DFT results

γ-nickel by DFT (PBE) => elastic constant C12 156.8 GPa, elastic constant C44 128.1 GPa, largest spin moment on one atom 0.675 μB [measured: C12 = 147.3 GPa (fcc), C44 = 118.5 GPa (single crystal, 298 K, demagnetised), ordered moment = 0.6 μB (fcc, for Ni, 0 K, neutron diffraction)]
SnNiPF (#123) by DFT (PBE) => elastic constant C12 34.63 GPa, elastic constant C13 38.50 GPa, elastic constant C33 266.7 GPa, elastic constant C44 14.45 GPa, largest spin moment on one atom 0.689 μB, Poisson's ratio (Hill average) 0.313